crystal; symmetry; functional; maximum polar-mode LO frequency ωLO [cm⁻¹]
BaMnB2O6; No. 148; r2SCAN+U and HSE06; 1367
AsSeS; No. 4; r2SCAN and r2SCAN+rVV10; 370
TaEuNaKO5; No. 129; r2SCAN and HSE06; 849
WSi2O6; No. 15; r2SCAN+U and HSE06; 1217